Calculated properties

Q: What does DFT (PBEsol) give for Hg1 S1 Se1 Zn1 in R3m, No. 160 (temperature: 300)?
A: The κ_lat,c (300 K, BTE, PBEsol) is 1.96 W/m-K.

Q: What does r2SCAN meta-GGA give for O4 Pb3 Ra1 in P-62c, No. 190?
A: The κ_L along a at room temperature (BTE, r2SCAN) is 0.73 W/m-K, the κ_lat,b (300 K, BTE, r2SCAN) is 0.73 W/m-K, the c-axis lattice thermal conductivity at room temperature from the Boltzmann transport equation with r2SCAN is 2.44 W/m-K, the phonon mean-free-path at a normalised accumulated thermal conductivity of 0.5 at room temperature (Peierls–Boltzmann equation, r²SCAN) is 18.8 nm, the average LTC at room temperature excluding isotope scattering, from r2SCAN Boltzmann transport calculations is 1.31 W/m-K and the four-phonon contribution to the total scattering rate of heat-carrying phonons at room temperature (BTE, r2SCAN) is 18.3 %.

Task: estimate the HSE06 hybrid DFT result for Cd1 Ge1 N2 in Pna21, No. 33.
Answer: calculated min. direct gap 2.26 eV and bandgap calculated with spin–orbit coupling (SOC) 2.26 eV

Task: estimate the r2SCAN+rVV10 result for Cd4 Na1 P3 in R-3m, No. 166.
Answer: volume per atom 22.4 Å3/atom

Task: estimate the r2SCAN with the coupling to phonons result for Ba2Zn in I4/mmm.
Answer: r2SCAN electronic specific heat coefficient γ, including any spin-orbit correction 12.02 mJ/(mol K²)

Task: estimate the r2SCAN meta-GGA result for Al2 Ni4 Ti3 in P-3m1, No. 164.
Answer: mass per unit volume 6.16 g/cm3, ΔE vs. competing phases 26 meV/atom, cohesive energy E_c 4.98 eV atom⁻¹ and total DOS at the Fermi energy 0.80 per eV per atom

Q: What does an independent-particle absorption spectrum with spin-orbit coupling (r2SCAN, with HSE06's shift) give for Cs2 Mg2 Te3 in C2/m, No. 12 (gap: HSE06, wavelength: 589, thickness: 500)?
A: The calculated absorption onset offset E_onset − E_g including SOC is 0.47 eV, the real part of the complex refractive index at 589 nm including spin-orbit effects is 2.29 and the double refraction at a wavelength of 589 nm with spin-orbit effects included is 0.028.

Q: What does r2SCANh give for Ge1 O8 Ti3 in P2/m, No. 10?
A: The electronic contribution to the dielectric constant is 5.65, the min. optical phonon freq. (Γ point) is 87 cm⁻¹ and the highest zone-centre vibrational frequency including the LO shift is 845 cm⁻¹.

Task: estimate the r2SCANh result for Mg1 Se3 Zn2 in Cc, No. 9.
Answer: volume per atom 23.9 Å3/atom

Task: estimate the r2SCAN meta-GGA result for B2 YAu in Pm-3m, No. 221.
Answer: magnetic moment per atom 0.00 μB per atom

Q: What does r2SCAN+U give for Tl2Mn3F8 in R-3m?
A: The bulk elastic modulus is 36 GPa.

Task: estimate the r2SCAN meta-GGA result for VFeAs2 in P21/m.
Answer: bulk elastic modulus 96 GPa